First-principles data

| Crystal | Symmetry | System | Theory | Remark | Result |
|---|---|---|---|---|---|
| NiRuAl₃ | I4mm | - | PBEsol | - | volume 13.0 Å³ per atom |
| MgNa₂SnSe₄ | I4̄ | - | PET-OMat-S (machine-learned potential) | doubtful: it relaxed to a cell whose proportions differ from the given one's by over 8% | volume 30.8 Å³ per atom |
| Ba₃HfZr₂P₆ | C2/m | - | r2SCAN+SOC | - | calculated band gap 0.00 eV |
| ZnVO₃ | C2/c | NM calculation | PBEsol | - | volume 10.5 Å³ per atom |
| YbFCl | P4/nmm | under an applied pressure of 12 GPa | WC | - | volume 15.0 Å³ per atom |
| Y₂Mo₂O₇ | Fd3̄m | (001) plane strained biaxially by +2% | MACE-MPA-0 (machine-learned potential) | - | energy relative to the unstrained cell 9.181 meV/atom; mean in-plane stress, positive in tension 5.641 GPa |
| C₈H₆N₂S₆ | P2₁/c | - | r2SCAN+D3(BJ) | - | longest distance from C to its first shell of neighbours 1.449 Å |
| FePt3Ni3 | R3m | - | BEEF-vdW | - | density of states within about 0.2 eV of the Fermi level 1.178 states/eV per atom; spin polarisation near the Fermi level -58.73 %; largest spin moment on one atom 2.811 μB |